First-principles data

Formula & Space group & Functional & Remark & Result \\
\hline
EuICl & Pnma & r2SCAN+U & - & asymptotic Curie temperature 2.8 K \\
CuCoAlO4 & P4122 & r2SCAN & - & asymptotic Curie temperature 18 K \\
CuMnIrO6 & P-1 & r2SCAN & - & asymptotic Curie temperature -198 K \\
NaAg2TcBr8 & P2/m & r2SCAN & - & asymptotic Curie temperature -31 K \\
BaCaEuSb2 & Cmc21 & r2SCAN+U & - & asymptotic Curie temperature 8.2 K \\
Ti2Ta & P-1 & r2SCAN & - & asymptotic Curie temperature -46 K \\
Ti6MoAl & R-3m & r2SCAN & With all its spins parallel, the crystal lies 6.4 meV per spin above this order in r2SCAN, which is far more than in the model. So its spins don't follow the model, and none of these values can be relied on & asymptotic Curie temperature 580 K \\
BaCo2S3 & Cmcm & r2SCAN & - & asymptotic Curie temperature -764 K \\
La3AlSn2 & Pnma & r2SCAN & - & asymptotic Curie temperature 123 K \\
Mn3Al & Pmmm & r2SCAN & - & asymptotic Curie temperature -524 K \\
Sc2CrInC & P4/mmm & r2SCAN & - & asymptotic Curie temperature 288 K \\
NbCo5Al4 & P4/mmm & r2SCAN & - & asymptotic Curie temperature -357 K \\
MnN & Pmmn & r2SCAN & - & asymptotic Curie temperature -404 K \\
PbNb5Se8 & C2/m & r2SCAN & - & asymptotic Curie temperature 7.5 K \\
ordered TiIn0.5Al0.5 & Pmmn & r2SCAN & - & asymptotic Curie temperature 259 K \\
La3Co2Zn4 & C2/m & r2SCAN & - & asymptotic Curie temperature 2.1 K; spin-wave bandwidth 183 meV; speed of the fastest magnons 61 km s⁻¹; lowest magnon velocity 41 km s⁻¹ \\